Computed values

compound, symmetry, case, experimental value, method, remark, theoretical bandgap energy [eV]
MnNi4Si4Ge2, C2, -, -, PBEsol, -, 0.0
TaRu2In(1 1 0) surface, No. 225, d_slab = 6.7 Å, -, BEEF-vdW, -, 0.0
MnTeMoO6, No. 18, "2D form, 1-layer", -, HSE03, not the ground state, 2.7
Zr4GeC2As, No. 187, -, -, LDA, -, 0.0
Zn2SeTe, No. 8, -, "ZnSe0.5Te0.5 (alloy, F-43m): band gap = 2.3 eV", HISS, -, 2.4
GeSiO4, No. 113, -, -, PBE0@PBE, -, 5.9
SrIr2O6, No. 162, -, -, HSE06, -, 0.0
IrSnSe4, C2/m, "sheet, 1 layer", -, HSE06+D3(BJ), -, 0.0
Ag2PdF4, -, "film, in (010) orientation,, around 9 Å in thickness, indices relative to the ordered structure's axes", -, r2SCAN-L, -, 1.3
CaMgSbI, No. 166, "2D form, 1-layer", -, HSE12+SOC, -, 2.1
Fe3PtNi2, -, "film, in (110) orientation,, roughly 7 angstroms thick, using the ordered phase's crystallographic axes, outermost iron atoms replaced by ruthenium", -, r2SCAN, -, 0.0
BiMnSe3, No. 11, -, -, LDA, -, 0.0